Computed values

* 4H-SiC (P63mc), vanadium (V, which isn't a vacancy) on Si's site next to interstitial C, 4H polytype, charge 0, spin 1/2, on the quasi-cubic site of Si, about Cs symmetry, nucleus: Si with 4 C at 1.85 to 1.89 Å, 3.33 Å from the atom with the most spin, mean of 2 alike: PBEsol on HSE06 geometries (remark: the isotropic part lacks core polarization) isotropic ²⁹Si hyperfine coupling a -84.6 MHz, axial ²⁹Si hyperfine coupling b (A∥ = a + 2b) -8.41 MHz